Simulation summary

With HSE06 on r²SCAN geometries, we obtain for an O atom (bonded to 2 In and 2 Zn; 3.56 Å from the defect) at interstitial H (charge -1; as a hydroxyl; nearest metals Zn at 2.4 Å, Zn at 2.5 Å, Ga at 2.5 Å, In at 2.8 Å and Ga at 3.0 Å) in amorphous In-Ga-Zn oxide (In:Ga:Zn = 2:1:3) (remark: such values missed their lab check; a learned potential made the glass; metals trap two of the electrons, and in HSE06 such forms are almost never as stable as charge +1; includes a lasting rearrangement of the glass) a quadrupole coupling C_Q of ¹⁷O of -3.23 MHz. With PBEsol ΔSCF on r²SCAN+rVV10 geometries, we obtain for an F atom (bonded to Mo; one of 2 alike) of intact adsorbed MoF6 on hydroxyl-covered m-HfO2(-111) with terminal OH at 2.3/nm², bridging OH at 2.3/nm² and H2O at 2.3/nm² (areal coverage of 0.76 per square nanometer) (remark: its lab check passed, but had no case like this; a bond of the surface opens; less sure, as electrons probably drifted into a level that the hole pulls down) a core-level F 1s binding energy (from the vacuum level of the adsorbate-free surface, calibrated to one measured line) of 689.61 eV. With rev-vdW-DF2, we obtain for CH2CHCHCH2-precovered Ru(0001) (2.0 CH2CHCHCH2 per nm²) with adsorbed (CH3)2NNH2 (simulation cell of 1.02 nm² in the surface plane) a net Bader charge on the adsorbate of 0.10 e, a work function change on adsorption of -0.91 eV and a highest harmonic wavenumber of the adsorbate of 3295 cm-1. Calculations on Ca migration by the vacancy mechanism in RuSi in Pm-3m (on Ru's site, paired with a vacancy of Ru) with RPBE on r²SCAN geometries (remark: the same calculation in r2SCAN missed its lab check; may not be converged with the cell's size; an upper bound) yield an activation energy of diffusion at a fixed vacancy concentration of 2.77 eV. With optB86b-vdW on r²SCAN geometries, we obtain for solute Sb atoms in NiSi in Pnma, no. 62 (Δμ_i ≤ 0 and vacancy E_f ≥ 0 as the only bounds on the rich limits, no limits from other compounds) (remark: not checked against measurements) an equilibrium activation energy of diffusion as an interstitial, from its most stable site (Ni-rich) of 5.78 eV and an equilibrium activation energy of diffusion as an interstitial, from its most stable site (Si-rich) of 4.80 eV. With r²SCAN on HSE06 geometries, we obtain for the N_O–Al_Zr pair in HfZrO4 in Pc, no. 7 (polar orthorhombic phase, Hf and Zr in alternate (001) planes, charge +3, spin 1/2, on the O site with 1 Hf and 2 Zr at a mean 2.11 Å, about C1 symmetry, nucleus: Al with 4 O at 1.79 to 1.90 Å, 1 N at 1.94 Å, 1 Hf at 2.92 Å and 1 Zr at 2.92 Å, part of the defect, 1.94 Å from the atom with the most spin) (remark: the isotropic part lacks core polarization) an isotropic ²⁷Al hyperfine coupling a of 29.7 MHz and an axial ²⁷Al hyperfine coupling b (A∥ = a + 2b) of 4.96 MHz. With r²SCAN on HSE06 geometries, we obtain for the Ga_Si–Cl_C pair in 4H-SiC (4H polytype, charge -1, spin 1/2, on the hexagonal site of C and the hexagonal site of Si, about C1 symmetry, nucleus: Cl with 2 Si at 2.15 to 2.45 Å and 1 Ga at 2.32 Å, part of the defect, 2.45 Å from the atom with the most spin) (remark: the isotropic part lacks core polarization; in a test radical the isotropic part was over 25% off the all-electron value) an isotropic ³⁵Cl hyperfine coupling a of 16.4 MHz and an axial ³⁵Cl hyperfine coupling b (A∥ = a + 2b) of 2.49 MHz. Calculations on the aqueous equilibrium [Ti(H3SiO4)(OH)5]²⁻ + H4SiO4 ⇌ [TiO(H3SiO4)2(OH)2]²⁻ + 2 H2O (ligand, in any protonation state: silicate) with ωB97M-V/C-PCM//B3LYP-D4 with no outer waters (remark: not checked against measurements, and ωB97M-V/SMD's mean absolute error on binding constants is 9.3 log units) yield a log10 of the equilibrium constant at 25 °C of 9.2. With r²SCAN+rVV10, we obtain for a 6-layer stack of MoS2 in AbA BcB AbA BcB CaC BcB stacking (sites lettered from the bottom, anions in capitals) (remark: not checked against measurements) a share of the valence band maximum on layer 6 from the bottom of 8 %, a conduction band minimum relative to the vacuum above (at K) of -4.445 eV, a share of the conduction band minimum on layer 1 from the bottom of 0.00 %, a share of the conduction band minimum on layer 2 from the bottom of 0.00 %, a share of the conduction band minimum on layer 3 from the bottom of 100 % and a share of the conduction band minimum on layer 4 from the bottom of 0.00 %. With B3LYP-D4/C-PCM, we obtain for aqueous Ge-Si scission with HF as the etching species (Ge(SiH3)(OH)2-SiH3 cluster for SiGe) (1 M etchant, +4 explicit H2O, direct reaction, no adduct formed) (remark: this method missed its lab check; ωB97M-V's barriers for Ge and SiGe are far above those from measured etch rates) a Gibbs energy rise at 25 °C (between the two points that set ωB97M-V's barrier) of 152.4 kJ/mol. Calculations on PtSe2 in P-3m1, no. 164 (trigonal 1T form) with r²SCAN+rVV10 yield a Bader charge of Se (on the site beside 3 Pt) of -0.08 e and a Bader charge of Pt (on the site beside 6 Se) of 0.15 e. Calculations on an O atom (bonded to 1 Ga and 3 Zn; 2.78 Å from the defect) at interstitial H (charge -1; as H on metal; nearest metals Zn at 1.7 Å, Zn at 1.8 Å, Zn at 1.9 Å, Zn at 2.4 Å and Ga at 3.1 Å) in amorphous multicomponent oxide with In, Ga and Zn cations in a mole ratio of 1:3:6 with r2SCAN meta-GGA (remark: not checked against measurements; a learned potential made the glass; usually not the lowest form at this charge; includes a lasting rearrangement of the glass; without the cell's charged background, about 0.2 eV higher per unit of positive charge; with the core hole its sign may differ) yield an initial-state O 1s binding-energy shift (relative to its element's mean in the defect-free film) of -0.22 eV and an initial-state O 1s binding-energy shift (relative to the same atom without the defect) of -0.21 eV.